DFT results

monoclinic AgAs2Cs4Cu in C2/m, #12; optB88-vdW (remark: doubtful: it includes the strain energy of another functional's geometry); E_form: -0.45 eV atom⁻¹
monoclinic AlLi2Pd6Pt3 in C2/m, #12; PET-OMAD-S (machine-learned potential); E_form: -0.42 eV atom⁻¹